r²SCAN on HSE06 geometries run on monoclinic hafnia, lithium at an interstitial site adjacent to a substitutional tin impurity at the hafnium site (Liᵢ–Sn_Hf), charge 0, spin 1/2, about C1 symmetry, nucleus: Hf with 7 O at 2.03 to 2.27 Å, 3.94 Å from the atom with the most spin (remark: this charge is never the stable one; the isotropic part lacks core polarization) finished: isotropic component of the ¹⁷⁷Hf hyperfine tensor = 8.85 MHz, axial part (A∥ − A_iso)/2 of the ¹⁷⁷Hf hyperfine tensor = 0.70 MHz
r²SCAN ΔSCF on r²SCAN+rVV10 geometries run on α-quartz SiO2(10-10) with 7.6 vicinal silanols per nm², Cl atom (bonded to Al; accepting an H bond from O; one of 2 alike) of intact adsorbed AlCl3, coverage 0.76 per nm² (remark: its lab check passed, but had no case like this) finished: Cl 2p3/2 binding energy (referenced to the vacuum level of the adsorbate-free surface, calibrated to one measured line) = 205.05 eV